Computed values

With r²SCAN+rVV10, we obtain for an F atom (bonded to 3 Ru of the surface) of the adsorbed product of the step WF6 → WF5* + F* on clean (0001) surface of ruthenium (adsorbate coverage of 0.99 per nm²) (remark: the product may have lower forms) a shortest F–Ru bond length to the surface of 2.22 Å, a max. F-Ru bond length (adsorbate-substrate) of 2.27 Å and a vertical offset Δz from the highest non-H atom of the pre-adsorption surface of 1.6 Å.